Task: estimate the ωB97M-V//ωB97X-D3(BJ) result for Cr(C<sub>2</sub>H<sub>4</sub>)(CO)<sub>5</sub>⁺ → Cr(C<sub>2</sub>H<sub>4</sub>)(CO)<sub>4</sub>⁺ + CO (gas phase) (remark: not checked against measurements; far from the other functionals; the double hybrid and the other functionals disagree; a ground state's spin is unsure).
Answer: dissociation energy at 0 K 1.09 eV